Ga₅N₃P₂ in R3m, Eu_{Ga} center (site 3 of 5), 1 in every 15 substituted by PBEsol => net μ_spin per cell 6.505 μ_B, largest atomic spin magnetic moment 6.316 μ_B
Ru-Rh-Co-Al compound RuRhCoAl in P3m1 by LDA => net magnetization 0.5 μ_B/atom
HfCoSi in Pnma, neutral Hf-on-Co antisite, 24-atom cell, from the pure elements by r2SCAN => defect formation enthalpy ΔHf 2.6 eV
copper indium sulfide in Pnma by SOGGA (remark: doubtful) => reciprocal of the direction-averaged inverse hole effective mass 0.791 m_0 [measured: CuInS2 (roquesite, I-42d): hole mass 1.3 m_e (Hall effect)]
Mo-Pt compound MoPt₃ in P4/mmm, Mn_{Mo} center, 1 in every 9 substituted by r2SCAN => ΔE_sub -0.3 eV
Nb-Au-Al compound NbAuAl in P6̄m2, (112̄0) face, thickness t = 8.7 Å by HSE06 => density of states within about 0.2 eV of the Fermi energy 0.333 states/eV per atom
Lu-Cu-In compound LuCuIn in P6̄2m by BEEF-vdW (remark: doubtful) => density of states within about 0.2 eV of the Fermi energy 0.424 states/eV per atom
Cr3Si-type Nb₃Sb, Vac_{Nb} (q = 0) center, in the antimony-rich limit, using a cell of 32 atoms by r2SCAN => defect formation enthalpy ΔHf 2.1 eV
strontium cobalt silicide SrCoSi in P4/nmm, (100) face, thickness t = 7.7 Å by HSEsol (remark: doubtful: it includes the strain energy of another functional's geometry) => specific surface energy 1.3 J/m²
In4TaNb3O16 in C2 by MACE-MPA-0 (machine-learned potential) => shear modulus (VRH average) 59.11 GPa, isotropic Young's modulus in the Voigt–Reuss–Hill (VRH) scheme 156.5 GPa, ω_max(Γ) of the simulation cell 794.1 cm-1, enthalpy of mixing ΔH_mix from the C2 end members InTaO₄ and InNbO₄ 0.320 meV atom⁻¹, VRH Poisson's ratio 0.324, longitudinal acoustic velocity (polycrystalline average) 5.934 km/s
strontium nickel zinc fluoride SrNi₂ZnF₈ in Cmmm, O_{F} center (next to 2 Ni and 1 Zn), 1 in every 32 substituted by HSE06 => ΔE_sub 3.1 eV
Ga₄Ag₃PdSrBa in I2₁2₁2₁ by PET-MAD-S 1.6 (machine-learned potential) => shear modulus (VRH average) 20.79 GPa, isotropic Young's modulus in the Voigt–Reuss–Hill (VRH) scheme 55.92 GPa, ω_max(Γ) of the simulation cell 191.8 cm-1, enthalpy of mixing ΔH_mix from the P4̄m2 end members Ba₂PdAg₃Ga₄ and Sr₂PdAg₃Ga₄ 1.64 meV atom⁻¹, VRH Poisson's ratio 0.345, longitudinal acoustic velocity (polycrystalline average) 3.542 km/s
yttrium scandium aluminum oxide Y₄ScAlO₉ in P2₁/c by MACE-MPA-0+D3(BJ) (machine-learned potential) => transverse acoustic velocity vT in polycrystalline form 3.424 km/s, Debye temperature from elastic wave velocities 469.7 K
MgVCo2 in P4/mmm, (110) surface, 6.1 Å film by r2SCAN+rVV10 (remark: doubtful) => workfunction 4.5 eV
ordered Mg₀.₄Cd₀.₆Se₀.₂Te₀.₈ in R3m, (112̄0) face, thickness t = 4.5 Å by PBEsol => VBM depth below vacuum 5.7 eV
copper germanide Cu₅Ge in R32, Vac_{Ge} (q = 0) center, supercell of 24 atoms by r2SCAN => average outward displacement of the defect's nearest neighbors -0.043 Å, maximum host-atom displacement 0.059 Å